First-principles data

We ran r2SCAN+rVV10 on the (010) C10H8CdClN3O2 surface (P-1) (top layer Cl, then 2 H, from the bulk band edges) and found that its ionization energy is 6.68 eV.
When the point defect V_Y in BaY2Te4 (Pnma) (4c site at fractional coordinates (0.06, 0.25, 0.39), growth optimized for forming this defect) is calculated with r2SCAN+rVV10 with HSE06 band edges (remark: further charges may be stable), the formation energy with Fermi level in mid gap is 1.68 eV.
We ran DFT-r2SCAN on electron self-trapping in Li2Pt(IO3)6 (P3) and found that its trapping energy is 0.83 eV, its level below conduction band is 1.86 eV, its distortion energy is 1.03 eV and its hopping barrier is 0.43 eV.
When the point defect V_Zn in Sr2ZnBiP (P2_1/m) (under the most favorable growth conditions for the defect) is calculated with r2SCAN+rVV10 with HSE06 band edges, the formation energy with Fermi level at valence band top (charge +2) is 1.95 eV, the formation energy with Fermi level at valence band top (charge +1) is 1.80 eV, the formation energy with Fermi level at valence band top (charge 0) is 1.56 eV, the formation energy with Fermi level at valence band top (charge -1) is 1.68 eV and the formation energy with Fermi level at valence band top (charge -2) is 1.98 eV.
When the point defect V_Si (q = 0) in barium tetragermanate-type BaSi4O9 (P321) (Wyckoff position 6g (0.15, 0.66, 0.41), Si-rich limit) is calculated with DFT-r2SCAN, the change of net moment is 0.0 μB.
We ran DFT-r2SCAN on N on O's site next to Sr on La's site in hexagonal La2O3 (P-3m1) and found that its lowest energy found relative to the nearest pair (charge -2, 4.79 Å apart) is -0.12 eV and its lowest energy found relative to the nearest pair (charge -2, 5.15 Å apart) is -0.13 eV.
When the point defect Mg_i in B-tantalum(V) oxide (under the most favorable growth conditions for the defect) is calculated with r2SCAN with HSE06 band edges (remark: further charges may be stable), the formation energy with Fermi level in mid gap is -2.33 eV.
When Fe on Sb's site in BaSbO2Cl (Cmcm) is calculated with r2SCAN with HSE06 band edges, the unpaired electrons (charge +1) is 4, the unpaired electrons (charge 0) is 3 and the unpaired electrons (charge -1) is 4.
When the (10-1) CsTi2Cl7 surface (P2_1/m) (top layer Cl, then 2 Cl) is calculated with r2SCAN+U+rVV10, the moment within spheres of topmost atoms (Ti) is 0.79 μB.
We ran r2SCAN+rVV10 on the (110) SbTeSe3 surface (P2_1/m) (top layer a half layer of Sb, then Te) and found that its work function is 4.87 eV.
When the point defect Zn_Mg in MgZn2S3 (Imm2) (under the most favorable growth conditions for the defect) is calculated with r2SCAN with HSE06 band edges, the formation energy with Fermi level at valence band top (charge 0) is -0.06 eV.
When the (100) surface of RuSb (Pnma) (ending in Sb over Sb) is calculated with DFT-r2SCAN, the work function is 4.65 eV.